Simulation summary

Formula & Case & Functional & Remark & Energy gain on adsorption of an isolated atom, E(slab) + E(free atom) − E(adatom/slab) [eV] \\
\hline
single Co adatom on Si(111):CH$_3$ with every top Si atom bearing one CH$_3$ & no reaction with the surface & HSE06+D3(BJ)//r²SCAN+rVV10 & the same calculation in r2SCAN+rVV10 missed its lab check; may include a change of the surface itself; an atom lies within the surface & 2.28 \\